GGA-PBEsol predicts that rhombohedral SrAl$_2$ZrO$_6$ (strontium aluminum zirconium oxide) (R32) has a ΔE$_f$ of -3.07 eV/atom.
r2SCAN meta-GGA gives orthorhombic In$_7$AlSb$_8$ (indium aluminum antimonide) (Amm2) an atomic volume of 34.4 Å3/atom.
MS-B86bl predicts that monoclinic Ca$_2$Au$_2$Ga$_3$Al intermetallic (Cm) (+1.2% uniaxial strain parallel to [100]) has an electronic density of states near the Fermi level (within about 0.2 eV) of 0.288 states/eV per atom.
DFT-LDA gives hexagonal Y$_3$IrCuNiAl$_3$ (P$\bar{6}$2m) (remark: doubtful: it includes the strain energy of another functional's geometry) an E − E(P$\bar{6}$ ordering) of -0.221 meV per atom.
r2SCAN+rVV10 predicts that monoclinic Ga$_7$P$_2$As$_3$Sb$_2$ (Cm) has a lowest photon energy hν with α ≥ 10 μm⁻¹ of 2.097 eV, a reflectance at 589 nm of 39.06 %, a refractive index at 589 nm of 4.276, an Im(ñ) at 589 nm of 0.478, a refractive index at 193 nm of 1.201 and an Im(ñ) at 193 nm of 2.667.
rev-vdW-DF2 predicts that monoclinic molybdenum oxide dibromide (C2/m) (under 4 GPa) has an electronic density of states near the Fermi level (within about 0.2 eV) of 0.374 states/eV per atom.
GGA-PBEsol gives tetragonal Co$_2$NiAl$_5$ intermetallic (I4mm) (+2.4% strain along [100], no Poisson relaxation) an electronic density of states near the Fermi level (within about 0.2 eV) of 0.535 states/eV per atom, a strain energy of 5.640 meV per atom and a uniaxial stress (tension positive) of 6.066 GPa.
MACE-MPA-0 (machine-learned potential) predicts that monoclinic Nb$_2$AlGa intermetallic (P2/c) has an atomic volume of 16.6 Å3/atom.
GGA-PBEsol gives rhombohedral KReBr$_6$ (potassium rhenium bromide) (R$\bar{3}$) ((0001) in-plane biaxial strain of -3%) an atomic volume of 30.7 Å3/atom.
r2SCAN meta-GGA predicts that hexagonal BaSrRu$_2$O$_6$ (barium strontium ruthenium oxide) (P6$_3$/mmc) has an atomic volume of 13.1 Å3/atom.
r2SCAN meta-GGA predicts that orthorhombic Au$_2$CdGeTe$_4$ (Amm2) has an electronic density of states near the Fermi level (within about 0.4 eV) of 0.390 states/eV per atom and an E − E(I$\bar{4}$2m ordering) of 44.66 meV per atom.
MS-B86bl predicts that trigonal Ga$_2$TeSe (P3m1) has a hole effective mass (harmonic mean over directions) of 0.313 mₑ.
GGA-PBEsol predicts that monoclinic FeCo$_2$Ge$_4$ (iron cobalt germanide) (C2/m) ((001) in-plane biaxial strain of +1.6%) has a longest Ge–neighbour distance in the first coordination sphere of 2.448 Å and a strain perpendicular to the (001) plane of -1.163 %.
GGA-PBEsol predicts that AlB2-type tungsten diboride (P6/mmm) has a calculated density of 13.08 g cm⁻³, a mean nearest-neighbour distance of 1.961 Å, a lattice constant a of 3.013 Å, a c lattice constant of 3.319 Å and an average nearest-neighbor distance at the 12-coordinate W site of 2.404 Å. In the lab, it shows a = 3.02, c = 3.05 Å (AlB2 type). In the lab, WB2 (hexagonal) shows a density of 12.75 g/cm³.
r2SCAN meta-GGA predicts that trigonal BaNaAlF$_6$ (barium sodium aluminum fluoride) (P312) (under 1.5 GPa) has a computed energy band gap of 7.75 eV.
GGA-PBEsol gives trigonal Ti$_3$Nb$_3$CN$_5$ (P3m1) (using the Ti$_3$Cr$_3$CN$_5$ cell parameters) a computed energy band gap of 0.00 eV.